Computed values

* α-cristobalite SiO2(101) with 4.9 single silanols per nm², band of the O-H stretch of hydrogen-bonded OH bonded to Ge (the higher in wavenumber of 2 such; one mode per cell) at the reacting site before the step Ge-O-H* + Hf(NMe2)4 → Ge-O-Hf(NMe2)3* + HNMe2 (earlier: GeCl4 binds at O-H and loses Cl as HCl, then H2O replaces the grafted group's Cl with OH, releasing HCl (three times)), 1.6 nm² cell: r2SCAN+rVV10 mean length of the stretching bonds 0.978 Å, Cartesian force constant between the bond's two atoms (along the bond) 42.7 eV/Å², hydrogen-bond length from H to O 1.90 Å
* bare Si(001) slab with the (2×1) reconstruction, band of the antisymmetric C-H stretch of CH3 bonded to Ge (2 modes per cell) at the reacting site after the step GeH3CH3(g) → GeH2CH3* + H* (at the two atoms of one dimer (bare Si and bare Si)), 2.4 nm² surface cell: r2SCAN+rVV10 (remark: the product may have lower forms) mean length of the stretching bonds 1.091 Å, Cartesian force constant between the bond's two atoms (along the bond) 30.8 eV/Å²